DFT results

Q: What does HSE give for YNb3(PO4)6 [R3, #146]?
A: The high-frequency dielectric constant is 3.04, the refractive index is 1.74, the Δn is 0.034, the below-gap reflectance is 0.073 and the electronic polarizability is 48.1 Å³ per formula unit.

Q: What does r²SCAN give for Be2C (beryllium carbide) [Fm-3m, #225]?
A: The high-frequency dielectric constant is 6.56, the ε_ion is 7.94, the refractive index is 2.56, the Δn is 0.000, the below-gap reflectance is 0.192 and the electronic polarizability is 3.13 Å³ per formula unit.
Experiment gives it a refractive index of 2.635.

Q: What does HSE give for LaY2ScSe6 [R3, #146]?
A: The high-frequency dielectric constant is 6.38, the refractive index is 2.53, the Δn is 0.003, the below-gap reflectance is 0.187 and the electronic polarizability is 43.6 Å³ per formula unit.

Task: estimate the HSE result for Ba3B6O11F2 [P21, #4].
Answer: high-frequency dielectric constant 2.68, refractive index 1.64, Δn 0.047, below-gap reflectance 0.058 and electronic polarizability 22.8 Å³ per formula unit

Task: estimate the r2SCAN and r2SCAN+rVV10 result for PbBeF4 (lead fluoroberyllate) [Pnma, #62] (remark: has imaginary modes).
Answer: high-frequency dielectric constant 2.58, refractive index 1.61, Δn 0.016, below-gap reflectance 0.054, electronic polarizability 6.72 Å³ per formula unit and highest infrared-active longitudinal optical mode frequency 965 cm^-1
When PbBeF4 (phase not stated) is measured, the refractive index is 1.62 (at 589 nm, greatest principal value).

Task: estimate the HSE result for Sr2InSbS5 [Cmc21].
Answer: high-frequency dielectric constant 6.54, refractive index 2.56, Δn 0.290, below-gap reflectance 0.192 and electronic polarizability 34.2 Å³ per formula unit

Task: estimate the HSE result for Zn2TeSe [P-4m2, #115].
Answer: high-frequency dielectric constant 6.73, refractive index 2.59, Δn 0.002, below-gap reflectance 0.197 and electronic polarizability 15.8 Å³ per formula unit

Q: What does r2SCAN and r2SCAN+rVV10 give for Cs6K3AlSb4 [P63/mmc]?
A: The high-frequency dielectric constant is 6.02, the ε_ion is 4.57, the refractive index is 2.45, the Δn is 0.293, the below-gap reflectance is 0.177 and the electronic polarizability is 88.9 Å³ per formula unit.